Computed values

Task: estimate the DFT (r2SCAN) result for orthorhombic BaCaLa2O2F6 (Pmma).
Answer: mean atomic volume 16 Å3/atom

Q: What does r2SCAN, with a core hole give for hexagonal Tm2PdSi3 (P6/mmm)?
A: The mean Pd 3d5/2 core-level binding energy from core-hole calculations is 337.41 eV and the range of Pd 3d5/2 core-level binding energies across sites is 0.00 eV.

Task: estimate the DFT (r2SCAN) result for Li2GeSe3 (Amm2).
Answer: shear modulus G 19 GPa and E 48 GPa

Q: What does r2SCAN+rVV10 give for rhombohedral CsK2Ag3P2 (R-3m)?
A: The mean atomic volume is 27 Å3/atom.

Q: What does DFT (PBEsol) give for the (211) surface of Mg3Rh4Al (Im-3m)?
A: The surface formation energy is 2.1 J/m^2.

Experiment gives Gd2O3 (cubic C-type, Ia-3) a bulk modulus of 134 GPa (pressure derivative fixed at 4).
Task: estimate the DFT (r2SCAN) result for hexagonal Gd2O3.
Answer: bulk elastic modulus 145 GPa

Q: What does DD-r2SCANH with spin-orbit coupling give for tetragonal MgGa2SiN4 (I-42m)?
A: The lowest direct band-to-band transition energy minus band gap in DD-r2SCANH is 0.17 eV.

Task: estimate the r2SCAN+rVV10 result for monoclinic NaGeTe2 (P2/c).
Answer: calculated density 4.55 g/cm3, E_compound − E_competing phases 17 meV/atom and atomisation energy per atom 3.04 eV per atom

Task: estimate the DFT (r2SCAN) result for trigonal ScTiSbO6 (P312).
Answer: ΔEf -2.8 eV per atom

Task: estimate the DFT (r2SCAN) result for TiNb3V7Mo (Cm).
Answer: mean atomic volume 15 Å3/atom

Q: What does strained cells' stresses (r2SCAN) give for monoclinic ZnSnO2 (C2/m)?
A: The longitudinal elastic modulus (AMSET input) is 69 GPa.

Measurements on SiC (6H, P63mc) find a thermal conductivity of 273 W/(m K) (single crystal, along c, 300 K, semi-insulating).
Task: estimate the DFT (r2SCAN) result for 2H-SiC (P63mc) (temperature: 300, grain: 20).
Answer: lattice thermal conductivity along the c axis at 300 K (BTE, r2SCAN) 428.88 W/(m K)

Q: What does DFT (r2SCAN) give for monoclinic Lu2GeO5 (C2/c)?
A: The shear modulus G is 55 GPa and the E is 136 GPa.

Task: estimate the r2SCAN+U result for monoclinic CaGdTiMoO6 (P21) (remark: the magnetic order is undecided).
Answer: net magnetic moment μ 0.0 μB per atom

Q: What does DFT (r2SCAN) give for the (102) surface of La2ZnO2 (I4/mmm)?
A: The surface formation energy is 0.5 J/m^2.

Q: What does r2SCAN+rVV10 give for NaAu (P63/mmc)?
A: The shear modulus G is 14 GPa and the E is 37 GPa.